With r2SCAN+rVV10 with HSE06 band edges, we obtain for Rb2O (111) covered by Sr2PdO3 (001) a hole barrier from the film into the substrate of -0.532 eV and an electron barrier from the substrate into the film of -1.25 eV.
With r2SCAN+rVV10 with HSE06 band edges, we obtain for Nd2O2S (0001) covered by SnSe (100) (Pnma) (remark: 4f levels left out) a hole barrier from the film into the substrate of 1.54 eV and an electron barrier from the substrate into the film of -1.37 eV.
Calculations on Fm-3m CaF2(111) on R3m MoS2(0001) with r2SCAN+rVV10 with HSE06 band edges yield a hole barrier from the film into the substrate of -4.16 eV and an electron barrier from the substrate into the film of 3.92 eV.
With r2SCAN+rVV10 with HSE06 band edges, we obtain for TiO2 (100) (P42/mnm) covered by MgO (100) a hole barrier from the film into the substrate of -0.551 eV and an electron barrier from the substrate into the film of 2.77 eV.
With r2SCAN+rVV10 with HSE06 band edges, we obtain for cubic CdS (100) covered by LaN (100) a hole barrier from the film into the substrate of 1.31 eV and an electron barrier from the substrate into the film of -0.159 eV.
With r2SCAN+rVV10 with HSE06 band edges, we obtain for SrO (100) covered by ZnTiO3 (0001) a hole barrier from the film into the substrate of -1.83 eV and an electron barrier from the substrate into the film of -1.84 eV.
Calculations on GeSb2Te4 (0001) covered by SrSiO3 (10-1) with r2SCAN+rVV10 with HSE06 band edges yield a hole barrier from the film into the substrate of -3.52 eV and an electron barrier from the substrate into the film of 2.71 eV.
With r2SCAN+rVV10 with HSE06 band edges, we obtain for P41212 SiO2(100) on I222 Ag2BaSnSe4(001), fit 2 a hole barrier from the film into the substrate of -4.48 eV and an electron barrier from the substrate into the film of 2.21 eV.
Calculations on FeS2 (100) covered by HfGeTe4 (010) with r2SCAN+rVV10 with HSE06 band edges yield a hole barrier from the film into the substrate of 1.41 eV and an electron barrier from the substrate into the film of -0.174 eV.
Calculations on RbI (100) covered by P2O5 (100) with r2SCAN+rVV10 with HSE06 band edges yield a hole barrier from the film into the substrate of -5.03 eV and an electron barrier from the substrate into the film of -2.02 eV.
Calculations on trigonal La2O3 (0001) covered by cubic ZnS (111)A with r2SCAN+rVV10 with HSE06 band edges yield a hole barrier from the film into the substrate of 1.41 eV and an electron barrier from the substrate into the film of -0.465 eV.
With r2SCAN+rVV10 with HSE06 band edges, we obtain for trigonal Pr2O3 (0001) covered by BAs (111)A, coincidence cell 2 (remark: 4f levels left out) a hole barrier from the film into the substrate of 2.62 eV and an electron barrier from the substrate into the film of -0.819 eV.